DFT results

With DFT-PBEsol, we obtain for a (110)-oriented film of MgScGa (about 9 Å thick) a lattice parameter a of 4.532 Å, a lattice constant b of 6.409 Å, an average nearest-neighbour interatomic distance of 2.733 Å and a thickness excluding van der Waals radii of 6.865 Å.